Calculated properties

HfSnO4 [Cmmm], neutral Sn vacancy, 24-atom cell; PBEsol; mean outward shift of the defect site's first shell of neighbours: 0.186 Å; largest shift of a host atom: 0.498 Å
tetragonal barium iron niobate [P4/mmm, no. 123], neutral point defect V_O (next to 1 Fe and 1 Nb), 30-atom cell; r2SCAN (remark: not the ground state); mean outward shift of the defect site's first shell of neighbours: 0.009 Å; largest shift of a host atom: 0.158 Å
trigonal Ga8Te4Se3S [P3m1, no. 156], neutral point defect S_Te (site 3 of 4), 48-atom cell; r2SCAN+D3(BJ); mean outward shift of the defect site's first shell of neighbours: -0.133 Å; largest shift of a host atom: 0.139 Å
orthorhombic ZrPtSi2 [Pmma, no. 51], neutral point defect V_Pt, 32-atom cell; LDA; mean outward shift of the defect site's first shell of neighbours: -0.015 Å; largest shift of a host atom: 0.281 Å
cubic YPtCu4 [F-43m, no. 216], neutral point defect V_Y, 24-atom cell; LDA; mean outward shift of the defect site's first shell of neighbours: -0.046 Å; largest shift of a host atom: 0.074 Å
Al4P3As [P-4m2], neutral As vacancy, under +1.5% of biaxial strain in the (001) plane, 32-atom cell; PBE; mean outward shift of the defect site's first shell of neighbours: -0.182 Å; largest shift of a host atom: 0.187 Å
orthorhombic Ti2NbWCo8 [Pmm2, no. 25], neutral point defect V_Ti (next to 12 Co, 2 Ti and 2 W), 24-atom cell; PBEsol; mean outward shift of the defect site's first shell of neighbours: -0.039 Å; largest shift of a host atom: 0.309 Å
trigonal Cd3S2Se [P3m1, no. 156], neutral point defect Cd_Se, 24-atom cell; PBEsol; mean outward shift of the defect site's first shell of neighbours: 0.129 Å; largest shift of a host atom: 0.378 Å
Al3PAs2 [P3m1], neutral As vacancy (site 2 of 2), 54-atom cell; PBE; mean outward shift of the defect site's first shell of neighbours: -0.209 Å; largest shift of a host atom: 0.274 Å
MnO [R-3m], neutral O vacancy, 28-atom cell; PBE; mean outward shift of the defect site's first shell of neighbours: -0.097 Å; largest shift of a host atom: 0.099 Å
rhombohedral ordered Ge0.4Si0.6 [R3m, no. 160], neutral point defect V_Ge (site 1 of 4), 40-atom cell; PBE; mean outward shift of the defect site's first shell of neighbours: -0.216 Å; largest shift of a host atom: 0.464 Å
C49 zirconium disilicide, neutral point defect V_Zr, 30-atom cell; r2SCAN; mean outward shift of the defect site's first shell of neighbours: -0.114 Å; largest shift of a host atom: 0.185 Å